Computed values

* monoclinic SrN3Br [P2_1/m, No. 11], same cell size and shape as SrN3Cl: DD-r2SCANH theoretical E_gap 6.37 eV